Computed values

Task: estimate the rev-vdW-DF2 result for splitting of an adsorbed CN species into atomic C and atomic N, both adsorbed on Cu(111) (remark: the surface itself rearranges).
Answer: length of the breaking C-N bond in the transition state 2.08 angstrom, magnitude of the TS imaginary frequency with the slab atoms held fixed 162 cm^-1, q_Bader(ads) at the TS -1.68 e and ZPE correction to the forward barrier -0.04 eV